Computed values

| Formula | System | Method | Remark | net per-cycle Co growth at 100 °C [atoms/nm²] | net per-cycle Co growth at 200 °C [atoms/nm²] |
|---|---|---|---|---|---|
| thermal CpCo(CO)2/O2 process depositing Co on Co(0001) | doses: 10 Pa for 2 s then 100 Pa for 10 s, with 5 s purges | a mean-field microkinetic model on optB88-vdW//rev-vdW-DF2 (worse than guessing on published processes) | this model missed its lab check; the growth of metal is probably false, as such processes give oxides; the model has no sink for the precursor's carbon, so any that stays limits growth; no growth of Co, with solid Co3O4 favoured; that may be false, as this functional puts deposition too far uphill | 0.00 | 0.00 |